Simulation summary

Q: What does RPBE give for interstitial B at the Σ5 (210)[001] symmetric tilt grain boundary in fcc Cu (one B atom per 0.14 nm² of boundary, pulled along its normal at 0 K with the lateral lattice held, 30-site bicrystal 3.6 Å across at its narrowest with boundaries 12 Å apart) (remark: not checked against measurements; usually a few % past an instability)?
A: The ideal tensile strength (maximum normal stress) is 16.4 GPa.

Q: What does r²SCAN give for a periodically ordered alloy containing 1 Mg_Ge per 16 Ge lattice sites in Ge (Fd-3m, #227) (neutral Ge15Mg cell of symmetry F-43m, in tension along [111], other stresses relaxed) (remark: not checked against measurements; earlier instabilities weren't tested)?
A: The ideal tensile strength (ITS, first local maximum in true stress) is 11.6 GPa, the ε_eng at peak tensile stress is 17.5 % and the relative change in theoretical tensile strength σth vs. the pure host is -20.5 %.

Q: What does r²SCAN give for an ideal, defect-free WC-type TaN lattice (pulled normal to (0001) at 0 K with the lateral lattice held and no shear, in its smallest cell, which allows no slip) (remark: not checked against measurements)?
A: The ideal tensile strength (maximum normal stress) is 115.2 GPa.

Q: What does PBEsol give for Ru (Fm-3m, #225) (in tension along [221], other stresses relaxed) (remark: the same calculation in r2SCAN missed its lab check; in r2SCAN an instability sets in before the peak)?
A: The ideal tensile strength (ITS, first local maximum in true stress) is 44.5 GPa.